Calculated properties

Task: estimate the r2SCAN+rVV10 result for a neutral vacancy on the Te sublattice in orthorhombic Dy4PbTe3 (Cmmm, orthorhombic) (remark: 4f moments left out).
Answer: total magnetic moment difference (cell with one vacancy minus perfect cell) 0.00 μB

Task: estimate the r2SCAN result for a neutral vacancy on the Ho sublattice in tetragonal Pt9HfHo2 (P4/mmm, tetragonal) (remark: 4f moments left out).
Answer: total magnetic moment difference (cell with one vacancy minus perfect cell) 0.00 μB